Simulation summary

According to r2SCAN meta-GGA, an In atom (bonded to 6 O; 3.96 Å from the defect) at interstitial H (charge +1; as a hydroxyl; nearest metals Ga at 2.4 Å, In at 2.6 Å, Ga at 2.6 Å, In at 2.9 Å and In at 2.9 Å) in amorphous In-Ga-Zn oxide (In:Ga:Zn = 3:1:1) (remark: not checked against measurements; a learned potential made the glass; without the cell's charged background, about 0.2 eV higher per unit of positive charge; with the core hole its sign may differ) has an In 1s XPS binding energy shift (initial-state approximation) referenced to the mean of all In sites in the defect-free film of -0.11 eV and a defect-induced initial-state shift in the In 1s binding energy of the same atom of 0.12 eV.

At the r2SCAN meta-GGA level, an In atom (with a share of the trapped electrons; neighbours O at 2.11, 2.23, 2.23, 2.28 and 2.42 Å; nearest metal In at 3.22 Å; 1.95 Å from the defect) at an O vacancy (charge 0; the missing O was bonded to 4 In; nearest metals In at 1.8 Å, In at 1.9 Å, In at 2.2 Å, In at 2.9 Å and In at 3.5 Å) in amorphous-phase In2O3 (remark: not checked against measurements; a learned potential made the glass; it may ionize in a larger cell; with the core hole its sign may differ) shows an In 1s XPS binding energy shift (initial-state approximation) referenced to the mean of all In sites in the defect-free film of 0.20 eV and a defect-induced initial-state shift in the In 1s binding energy of the same atom of 0.42 eV.

According to r2SCAN meta-GGA, an In atom (bonded to 5 O; 3.69 Å from the defect) at an O vacancy holding one H (charge -1; as H on metal; the missing O was bonded to 2 In and 2 Ga; nearest metals In at 1.8 Å, Ga at 2.0 Å, In at 2.1 Å, Ga at 2.5 Å and Ga at 3.7 Å) in amorphous oxide of In and Ga in the atomic ratio 1:2 (remark: not checked against measurements; a learned potential made the glass; metals trap two of the electrons, and in HSE06 such forms are almost never as stable as charge +1; without the cell's charged background, about 0.2 eV higher per unit of positive charge; with the core hole its sign may differ) has an In 1s XPS binding energy shift (initial-state approximation) referenced to the mean of all In sites in the defect-free film of -0.06 eV and a defect-induced initial-state shift in the In 1s binding energy of the same atom of -0.04 eV.

According to r2SCAN meta-GGA, an In atom (bonded to 6 O; 3.97 Å from the defect) at an O vacancy (charge +2; the missing O was bonded to 2 In and 2 Ga; nearest metals Ga at 2.2 Å, In at 2.4 Å, In at 2.5 Å, Ga at 3.0 Å and Ga at 3.3 Å) in a-In–Ga–Zn–O with cation ratio In:Ga:Zn = 2:3:1 (remark: not checked against measurements; a learned potential made the glass; without the cell's charged background, about 0.2 eV higher per unit of positive charge; with the core hole its sign may differ) has an In 1s XPS binding energy shift (initial-state approximation) referenced to the mean of all In sites in the defect-free film of -0.30 eV and a defect-induced initial-state shift in the In 1s binding energy of the same atom of 0.07 eV.

According to r2SCAN meta-GGA, an In atom (bonded to 5 O; 2.99 Å from the defect) at interstitial H (charge +1; as a hydroxyl; nearest metals Ga at 2.4 Å, Ga at 2.4 Å, Ga at 2.4 Å, In at 2.8 Å and In at 2.9 Å) in amorphous oxide of In and Ga in the atomic ratio 2:1 (remark: not checked against measurements; a learned potential made the glass; without the cell's charged background, about 0.2 eV higher per unit of positive charge; with the core hole its sign may differ) has an In 1s XPS binding energy shift (initial-state approximation) referenced to the mean of all In sites in the defect-free film of 0.28 eV and a defect-induced initial-state shift in the In 1s binding energy of the same atom of 0.27 eV.

At the r2SCAN meta-GGA level, an In atom (with a share of the trapped electrons; neighbours O at 2.11, 2.16, 2.34 and 2.53 Å; nearest metal In at 3.01 Å; 1.76 Å from the defect) at an O vacancy (charge 0; the missing O was bonded to 3 In; nearest metals In at 1.8 Å, In at 1.9 Å, In at 2.4 Å, Zn at 3.0 Å and In at 3.8 Å) in amorphous oxide of In and Zn in the atomic ratio 5:1 (remark: not checked against measurements; a learned potential made the glass; with the core hole its sign may differ) shows an In 1s XPS binding energy shift (initial-state approximation) referenced to the mean of all In sites in the defect-free film of 0.31 eV and a defect-induced initial-state shift in the In 1s binding energy of the same atom of 0.12 eV.

According to r2SCAN meta-GGA, an In atom (bonded to 6 O; 2.93 Å from the defect) at an O vacancy with one H 2.3 Å away (charge -1; as H on metal; the missing O was bonded to 1 In and 2 Ga; the metals nearest to the vacant site are Ga at 1.5 Å, Zn at 1.6 Å, Zn at 2.3 Å, Ga at 2.5 Å and Ga at 3.0 Å) in amorphous-phase InGaZnO4 (remark: not checked against measurements; a learned potential made the glass; metals trap two of the electrons, and in HSE06 such forms are almost never as stable as charge +1; without the cell's charged background, about 0.2 eV higher per unit of positive charge; with the core hole its sign may differ) has an In 1s XPS binding energy shift (initial-state approximation) referenced to the mean of all In sites in the defect-free film of 0.26 eV and a defect-induced initial-state shift in the In 1s binding energy of the same atom of 0.22 eV.

At the r2SCAN meta-GGA level, an In atom (neighbours O at 2.07, 2.09, 2.11 and 2.12 Å; nearest metal In at 3.11 Å; 2.48 Å from the defect) at an O vacancy (charge +2; the missing O was bonded to 3 In; nearest metals In at 2.5 Å, In at 2.6 Å, In at 2.9 Å, Ga at 3.1 Å and In at 3.2 Å) in amorphous oxide of In and Ga in the atomic ratio 3:1 (remark: not checked against measurements; a learned potential made the glass; includes a lasting rearrangement of the glass; without the cell's charged background, about 0.2 eV higher per unit of positive charge; with the core hole its sign may differ) shows an In 1s XPS binding energy shift (initial-state approximation) referenced to the mean of all In sites in the defect-free film of 0.80 eV and a defect-induced initial-state shift in the In 1s binding energy of the same atom of 0.52 eV.

At the r2SCAN meta-GGA level, an In atom (bonded to 5 O; to 6 O without the defect; 2.48 Å from the defect) at an O vacancy holding two H (charge 0; as two H on metals; the missing O was bonded to 3 In and 1 Zn; nearest metals In at 2.0 Å, Zn at 2.3 Å, In at 2.5 Å, In at 2.5 Å and Zn at 2.6 Å) in a-In–Ga–Zn–O with cation ratio In:Ga:Zn = 2:1:3 (remark: not checked against measurements; a learned potential made the glass; with the core hole its sign may differ) shows an In 1s XPS binding energy shift (initial-state approximation) referenced to the mean of all In sites in the defect-free film of -0.13 eV and a defect-induced initial-state shift in the In 1s binding energy of the same atom of 0.28 eV.

According to r2SCAN meta-GGA, an In atom (bonded to 5 O; 2.69 Å from the defect) at interstitial H (charge -1; as a hydroxyl; nearest metals Zn at 2.6 Å, In at 2.7 Å, In at 3.0 Å, In at 3.1 Å and In at 3.1 Å) in amorphous In-Ga-Zn oxide (In:Ga:Zn = 2:1:1) (remark: not checked against measurements; a learned potential made the glass; metals trap two of the electrons, and in HSE06 such forms are almost never as stable as charge +1; includes a lasting rearrangement of the glass; without the cell's charged background, about 0.2 eV higher per unit of positive charge; with the core hole its sign may differ) has an In 1s XPS binding energy shift (initial-state approximation) referenced to the mean of all In sites in the defect-free film of 0.14 eV and a defect-induced initial-state shift in the In 1s binding energy of the same atom of -0.20 eV.

At the r2SCAN meta-GGA level, an In atom (bonded to 6 O; 3.21 Å from the defect) at an O vacancy holding two H (charge +2; as one H on metal and a hydroxyl; the missing O was bonded to 2 In and 1 Zn; nearest metals In at 1.8 Å, Zn at 2.5 Å, Zn at 2.7 Å, In at 2.8 Å and Zn at 3.2 Å) in a-In–Ga–Zn–O with cation ratio In:Ga:Zn = 2:1:2 (remark: not checked against measurements; a learned potential made the glass; the structure isn't a minimum in HSE06; includes a lasting rearrangement of the glass; without the cell's charged background, about 0.2 eV higher per unit of positive charge; with the core hole its sign may differ) shows an In 1s XPS binding energy shift (initial-state approximation) referenced to the mean of all In sites in the defect-free film of 0.28 eV and a defect-induced initial-state shift in the In 1s binding energy of the same atom of 0.00 eV.